HSE06 run on MgAu2Ga [Fm-3m] finished: lowest zone-center optical phonon frequency (negative if imaginary) = 64.23 cm⁻¹
PBEsol+D3(BJ) run on SnClF3 [Cmcm], at a pressure of 4 GPa finished: lowest zone-center optical phonon frequency (negative if imaginary) = -34.25 cm⁻¹
PBEsol run on CeNi2In [Fm-3m] finished: lowest zone-center optical phonon frequency (negative if imaginary) = -61.02 cm⁻¹
MACE-MPA-0 (machine-learned potential) run on W6PtRh [P4/mmm] finished: lowest zone-center optical phonon frequency (negative if imaginary) = 58.54 cm⁻¹
PET-OMat-S (machine-learned potential) run on Mg4Pt2PdCu [R-3m] finished: lowest zone-center optical phonon frequency (negative if imaginary) = 66.20 cm⁻¹
PET-OMat-S (machine-learned potential) run on V2In2C [P6_3/mmc] finished: lowest zone-center optical phonon frequency (negative if imaginary) = 49.01 cm⁻¹
PET-MAD-S 1.6 (machine-learned potential) run on Ga3AlN3P [Pm] finished: lowest zone-center optical phonon frequency (negative if imaginary) = 119.5 cm⁻¹
PET-OMat-S (machine-learned potential) run on Tl2CuNiCl6 [P-3m1] finished: lowest zone-center optical phonon frequency (negative if imaginary) = -131.3 cm⁻¹
MACE-MPA-0 (machine-learned potential) run on Zr3NiGe2Si2 [Pmm2] finished: lowest zone-center optical phonon frequency (negative if imaginary) = 29.80 cm⁻¹
r2SCAN+D3(BJ) run on C12H12O4 [C2/m], at 3 GPa finished: lowest zone-center optical phonon frequency (negative if imaginary) = 26.32 cm⁻¹
SevenNet-0 (machine-learned potential) run on Be3HgZn3Te7 [R3m] finished: lowest zone-center optical phonon frequency (negative if imaginary) = 15.69 cm⁻¹
PBEsol run on LaNiRuGe2 [I-4m2] finished: lowest zone-center optical phonon frequency (negative if imaginary) = 122.9 cm⁻¹
HSE06 run on V2Mn4GeSi [P4/mmm] finished: lowest zone-center optical phonon frequency (negative if imaginary) = 187.0 cm⁻¹
WC run on Ag5FI4 [I4/mmm] finished: lowest zone-center optical phonon frequency (negative if imaginary) = -35.66 cm⁻¹
SevenNet-l3i5 (machine-learned potential) run on VTa2SiC4 [R3m] finished: lowest zone-center optical phonon frequency (negative if imaginary) = 88.46 cm⁻¹
rVV10 run on C12H24N2Te2 [P-1] finished: lowest zone-center optical phonon frequency (negative if imaginary) = 41.03 cm⁻¹